{"compound": "a free-standing (010) film of 6 cation layers cut from antipolar orthorhombic (Pbca) HfO2", "system": "indexed on a 10.0 × 5.2 × 5.0 Å cell, with 2 H2O taken up on each face per 50 Å² cell", "method": "PBEsol on r2SCAN+rVV10 geometries", "remark": "not checked against measurements; sensitive to the arrangement of H", "abs(E_vac(top face) − E_vac(bottom face)) [eV]": 0.01}
{"compound": "isolated slab with 6 metal-atom layers built from bulk P21/c ZrO2 in the (001) orientation", "system": "each surface carrying 2 added HCl per 27 Å²", "method": "r2SCAN on r2SCAN+rVV10 geometries", "remark": "not checked against measurements; sensitive to the arrangement of H", "abs(E_vac(top face) − E_vac(bottom face)) [eV]": 0.01}
{"compound": "isolated slab with 5 metal-atom layers built from bulk P21/c Hf0.5Zr0.5O2 in the (111) orientation", "system": "cations ordered in alternating Hf and Zr planes, 2 H2O per surface, in-plane cell area 49 Å²", "method": "PBEsol on r2SCAN+rVV10 geometries", "remark": "not checked against measurements; sensitive to the arrangement of H", "abs(E_vac(top face) − E_vac(bottom face)) [eV]": 0.04}